Simulation summary

When Ni2VO7P (Cm) is calculated with r2SCAN+U shifted to the HSE06 gap, the refractive index for 589 nm light polarised at an angle of 4° to the a-axis is 2.03, the refractive index for 589 nm light polarised parallel to the b-axis is 2.12 and the index of refraction at 589 nm almost perpendicular to the ab-plane is 2.14.

When PaSc2IO8 (Cmmm) is calculated with r2SCAN shifted to the HSE06 gap, the refractive index na at 589 nm is 2.43, the refractive index for 589 nm light polarised parallel to the b-axis is 2.21 and the refractive index at 589 nm for light polarized along c is 2.45.

We ran r2SCAN+rVV10 shifted to the HSE06 gap on YCsTe2 (R-3m) and found that its n⊥c (λ = 589 nm) is 2.77 and its refractive index at 589 nm for light polarized along c is 2.60.

We ran r2SCAN shifted to the HSE06 gap on BaLa2BeO5 (P21/c) and found that its refractive index for 589 nm light polarised parallel to the b-axis is 2.04, its index of refraction at 589 nm for light polarized 14° from the c-axis is 2.06 and its refractive index for 589 nm light polarised at an angle of 15° to the a-axis is 2.08.

We ran r2SCAN+rVV10 shifted to the HSE06 gap on C13H11CoNO6 (P-1) and found that its refractive index for 589 nm light polarised at an angle of 32° to the a-axis is 1.54, its index of refraction at 14° to the b-axis for a wavelength of 589 nm is 1.86 and its index of refraction at 589 nm for light polarized 36° from the c-axis is 1.98.

When ZrCdRbF7 (Cmcm) is calculated with r2SCAN shifted to the HSE06 gap, the refractive index na at 589 nm is 1.50, the refractive index for 589 nm light polarised parallel to the b-axis is 1.50 and the refractive index at 589 nm for light polarized along c is 1.49.

When K2CsBAs2 (C2/c) is calculated with r2SCAN+rVV10 shifted to the HSE06 gap, the index of refraction at 589 nm for light polarized 42° from the c-axis is 2.12, the refractive index for 589 nm light polarised parallel to the b-axis is 2.13 and the refractive index for 589 nm light polarised at an angle of 22° to the a-axis is 3.25.

When NaLuTe2 (R-3m) is calculated with r2SCAN shifted to the HSE06 gap + SOC, the n⊥c (λ = 589 nm) is 2.94 and the refractive index at 589 nm for light polarized along c is 2.65.

When C26H32N2 (P-1) is calculated with r2SCAN+rVV10 shifted to the HSE06 gap, the refractive index for 589 nm light polarised at an angle of 46° to the a-axis is 1.61, the index of refraction at 49° to the b-axis for a wavelength of 589 nm is 1.99 and the index of refraction at 589 nm for light polarized 33° from the c-axis is 2.12.

When C13H8BrNOS (P21) is calculated with r2SCAN+rVV10 shifted to the HSE06 gap, the refractive index for 589 nm light polarised parallel to the b-axis is 1.74, the index of refraction at 589 nm for light polarized 26° from the c-axis is 1.99 and the refractive index for 589 nm light polarised at an angle of 31° to the a-axis is 2.29.

We ran r2SCAN shifted to the HSE06 gap + SOC on ThNa3F7 (Cm) and found that its refractive index for 589 nm light polarised at an angle of 22° to the a-axis is 1.40, its refractive index for 589 nm light polarised parallel to the b-axis is 1.41 and its index of refraction at 589 nm for light polarized 13° from the c-axis is 1.41.

We ran r2SCAN+rVV10 shifted to the HSE06 gap on C14H13NOS (P21) and found that its index of refraction at 589 nm for light polarized 33° from the c-axis is 1.81, its refractive index for 589 nm light polarised at an angle of 47° to the a-axis is 1.83 and its refractive index for 589 nm light polarised parallel to the b-axis is 1.89.

We ran r2SCAN+rVV10 shifted to the HSE06 gap on RbFeSeS (C2/m) and found that its refractive index at 589 nm nearly normal to the bc plane is 2.41, its index of refraction at 589 nm for light polarized 9° from the c-axis is 2.96 and its refractive index for 589 nm light polarised parallel to the b-axis is 3.02.

We ran r2SCAN shifted to the HSE06 gap on Sc2TlK3O6 (C2/m) and found that its n(589 nm, E ⊥ ab) is 1.91, its refractive index for 589 nm light polarised parallel to the b-axis is 2.06 and its refractive index na at 589 nm is 2.06.

We ran r2SCAN+U shifted to the HSE06 gap on SnMn3O8 (P2) and found that its refractive index for 589 nm light polarised at an angle of 32° to the a-axis is 2.78, its index of refraction at 41° to the b-axis for a wavelength of 589 nm is 2.87 and its index of refraction at 50° to the b-axis for a wavelength of 589 nm is 2.88.

We ran r2SCAN+rVV10 shifted to the HSE06 gap on NbCl4F (P-1) and found that its index of refraction at 589 nm for light polarized 29° from the c-axis is 1.99, its index of refraction at 42° to the b-axis for a wavelength of 589 nm is 2.00 and its refractive index for 589 nm light polarised at an angle of 15° to the a-axis is 2.26.